With r²SCAN+rVV10, we obtain for the band of the bend of CH bonded to two C and Hf (the 2nd highest in wavenumber of 6 such; one mode per cell) at the reacting site after the step O-H* + (O)2Hf(C5H5)(NMe2)* → (O)3Hf(C5H5)* + HNMe2 (earlier: HfCp(NMe2)3 binds at O-H and loses NMe2 as HNMe2, then the grafted group loses NMe2 as HNMe2 to another O-H) on a-SiO₂ surface at a coverage of 4.1 OH/nm² (supercell cross-section 1.5 nm²) (remark: not checked against measurements; one small patch, and a learned potential made the glass; the product may have lower forms) an infrared band strength per cell for out-of-plane polarisation of 0.1 km/mol.
With PBEsol, we obtain for the band of the wag of NH2 bonded to Si (the higher in wavenumber of 2 such; one mode per cell) at the reacting site after the step N-H* + MoO2Cl2 → N-MoO2Cl* + HCl on Si(100)-(2×1), with one NH2 and one H on each dimer, and every NH2 on the same side of the row (1.2 nm² cell) (remark: not checked against measurements; the product may have lower forms) an infrared band strength per cell for out-of-plane polarisation of 23 km/mol.